NbCo4Cu (space group F-43m), Ir substituting for Co, 1 in 16 by DFT-HSE06 (remark: doubtful: the cell isn't fully relaxed) => electronic density of states near the Fermi level (within about 0.4 eV) 0.370 states/eV per atom, spin polarization ratio near the Fermi energy -12.07 %, total spin magnetic moment of the cell 23.8 Bohr magnetons, largest on-site spin moment 2.075 Bohr magnetons
L11 PdAg (space group R-3m), neutral Pd vacancy, 32-atom cell by HISS => electronic density of states near the Fermi level (within about 0.4 eV) 0.257 states/eV per atom
LaCu₂O₄ (space group I4₁/a), Hg substituting for Cu, 1/8 substitution by DFT-r2SCAN (remark: doubtful: the cells may differ in a second way, such as a distortion that only some of them made, so their differences needn't come from the stated change) => electronic density of states near the Fermi level (within about 0.4 eV) 0.134 states/eV per atom, spin polarization ratio near the Fermi energy 45.55 %, largest on-site spin moment 0.582 Bohr magnetons
Nb12InSb3 (space group Pmmm), neutral C interstitial, 32-atom cell by DFT-HSE06 (remark: doubtful: the average over energy may be far from the value at the Fermi level itself, and can even change the other way) => electronic density of states near the Fermi level (within about 0.4 eV) 0.477 states/eV per atom
TiNb₂Ru₄Al (space group R3̄m), Pb substituting for Al, 1/4 substitution by DFT-PBEsol => electronic density of states near the Fermi level (within about 0.4 eV) 0.725 states/eV per atom
MgNi₂O₄ (space group Cmcm), neutral Ni vacancy defect, periodic cell with 42 atoms by DFT-r2SCAN => electronic density of states near the Fermi level (within about 0.4 eV) 0.222 states/eV per atom, total spin magnetic moment of the cell 8 Bohr magnetons, largest on-site spin moment 1.141 Bohr magnetons
Nb₅Si₃ (space group P6₃/mcm), Sb substituting for Nb (8-fold site), 1/20 substitution by rev-vdW-DF2 => electronic density of states near the Fermi level (within about 0.4 eV) 0.712 states/eV per atom
MnFePtNi₅ (space group Pmmm) by DFT-r2SCAN => electronic density of states near the Fermi level (within about 0.4 eV) 0.505 states/eV per atom, spin polarization ratio near the Fermi energy -39.77 %, largest on-site spin moment 3.757 Bohr magnetons